Calculations on the (100) surface of NiCu5 in C2/m (8.2 Å film) with DFT-r2SCAN yield an E$_{surf}$ of 1.63 J/m².
When Ti (P63/mmc) is measured, the mean surface energy is 1.7 J/m². With DFT-PBE, we obtain for a (0001)-oriented surface of Ti in P6/mmm (film thickness 15.8 Å) (remark: doubtful: it includes the strain energy of another functional's geometry) an E$_{surf}$ of 2.51 J/m².
Calculations on a (10$\bar{1}$0)-oriented surface of AuCuSn$_{2}$ in P$\bar{3}$m1 (film thickness 14.7 Å) with DFT-PBEsol yield an E$_{surf}$ of 0.83 J/m².
With PET-OMat-S (machine-learned potential), we obtain for the (100) surface of rutile VO2 in P42/mnm (13.6 Å film) an E$_{surf}$ of 1.02 J/m².
With PET-OMat-S (machine-learned potential), we obtain for the (110) surface of CsCl-type RuSi in Pm-3m (12.4 Å film) an E$_{surf}$ of 1.53 J/m².
With DFT-PBE, we obtain for the (010) surface of orthorhombic MgSiN2 in Pna21 (13.0 Å film) an E$_{surf}$ of 1.91 J/m².
With DFT-PBE, we obtain for a (110)-oriented surface of ordered In$_{0.5}$Al$_{0.5}$As$_{0.5}$Sb$_{0.5}$ in P222$_{1}$ (film thickness 4.4 Å) an E$_{surf}$ of 0.35 J/m².
Calculations on a (11$\bar{2}$0)-oriented surface of CGeSi$_{2}$ in P3m1 (film thickness 3.4 Å) with DFT-PBEsol yield an E$_{surf}$ of 0.52 J/m².
With WC, we obtain for the (110) surface of CaMgGe in F-43m (9.6 Å film) (remark: doubtful: it includes the strain energy of another functional's geometry) an E$_{surf}$ of 0.84 J/m².
Calculations on a (11$\bar{2}$0)-oriented surface of Pt$_{2}$Si$_{3}$ in P6$_{3}$/mmc (film thickness 5.9 Å) with PET-OMat-S (machine-learned potential) yield an E$_{surf}$ of 1.12 J/m².
Calculations on a (11$\bar{2}$0)-oriented surface of wurtzite InSb in P6$_{3}$mc (film thickness 9.4 Å) with DFT-PBEsol (remark: doubtful: it includes the strain energy of another functional's geometry) yield an E$_{surf}$ of 0.38 J/m².
With PET-OMAD-S (machine-learned potential), we obtain for the (100) surface of Si5C3Ge2 in C2 (7.6 Å film) an E$_{surf}$ of 1.70 J/m².
Calculations on a (11$\bar{2}$0)-oriented surface of CNNbTa in P3m1 (film thickness 6.0 Å) with PET-OMAD-S (machine-learned potential) yield an E$_{surf}$ of 3.17 J/m².
Calculations on a (110)-oriented surface of Al$_{2}$CuNi in P4/mmm (film thickness 8.3 Å) with DFT-r2SCAN (remark: doubtful: it includes the strain energy of another functional's geometry) yield an E$_{surf}$ of 1.54 J/m².
With PET-OMAD-S (machine-learned potential), we obtain for a (100)-oriented surface of ordered Ta$_{0.5}$Nb$_{0.5}$Se$_{4}$ in P422 (film thickness 6.0 Å) an E$_{surf}$ of 0.08 J/m².
Calculations on a (0001)-oriented surface of InMo$_{3}$Te$_{3}$ in P6$_{3}$/m (film thickness 11.4 Å) with DFT-PBEsol yield an E$_{surf}$ of 0.92 J/m².
With BLYP, we obtain for a (101)-oriented surface of CuO in P4$_{2}$/mmc (film thickness 7.6 Å) an E$_{surf}$ of 0.64 J/m².
With PET-MAD-S 1.6 (machine-learned potential), we obtain for a (110)-oriented surface of GeSiTi in F222 (film thickness 6.3 Å) an E$_{surf}$ of 1.62 J/m².
Calculations on the (100) surface of PtRu2GaAl2 in Cmmm (8.5 Å film) with r2SCAN+rVV10+SOC (remark: doubtful: it includes the strain energy of another functional's geometry) yield an E$_{surf}$ of 2.48 J/m².
Calculations on a (110)-oriented surface of NbP in I4$_{1}$md (film thickness 4.7 Å) with DFT-PBEsol yield an E$_{surf}$ of 2.31 J/m².
With LDA+U, we obtain for a (010)-oriented surface of ordered Hf$_{0.5}$Ti$_{0.5}$O$_{2}$ in P2$_{1}$/m (film thickness 3.6 Å) (remark: doubtful: it includes the strain energy of another functional's geometry) an E$_{surf}$ of 0.82 J/m².
With PET-MAD-S 1.6 (machine-learned potential), we obtain for the (010) surface of SnGe2Te3 in Cm (6.4 Å film) an E$_{surf}$ of 0.41 J/m².
With PET-OMat-S (machine-learned potential), we obtain for a (010)-oriented surface of Al$_{3}$AsSb$_{2}$ in Imm2 (film thickness 19.1 Å) an E$_{surf}$ of 0.54 J/m².
Calculations on the (111) surface of fluorite-type CoSi2 in Fm-3m (9.2 Å film) with DFT-PBE (remark: doubtful: it includes the strain energy of another functional's geometry) yield an E$_{surf}$ of 1.50 J/m².
Calculations on a (11$\bar{2}$0)-oriented surface of AlBN$_{2}$ in P3m1 (film thickness 7.2 Å) with PET-OMat-S (machine-learned potential) yield an E$_{surf}$ of 1.02 J/m².
With DFT-PBEsol, we obtain for a (010)-oriented surface of ordered Mg$_{0.5}$Zn$_{0.5}$O in Pmc2$_{1}$ (film thickness 5.6 Å) an E$_{surf}$ of 1.25 J/m².
Calculations on the (100) surface of CdAl2 in Immm (10.1 Å film) with MACE-MPA-0 (machine-learned potential) yield an E$_{surf}$ of 0.59 J/m².
With PET-OMat-S (machine-learned potential), we obtain for a (010)-oriented surface of Ba$_{2}$BiIn in Amm2 (film thickness 5.3 Å) an E$_{surf}$ of 0.41 J/m².
With MACE-MPA-0 (machine-learned potential), we obtain for a (10$\bar{1}$0)-oriented surface of anti-CdI2-type CTa$_{2}$ (film thickness 5.4 Å) an E$_{surf}$ of 3.14 J/m².
Calculations on a (100)-oriented surface of N$_{3}$Ti$_{2}$Zr in C2/m (film thickness 19.6 Å) with DFT-PBEsol yield an E$_{surf}$ of 1.27 J/m².
Calculations on a (100)-oriented surface of D022 Al$_{3}$Ta (film thickness 3.8 Å) with RPBE (remark: doubtful: it includes the strain energy of another functional's geometry) yield an E$_{surf}$ of 2.00 J/m².
Calculations on a (110)-oriented surface of zircon-type O$_{4}$SiZr (film thickness 9.4 Å) with DFT-PBE yield an E$_{surf}$ of 1.10 J/m².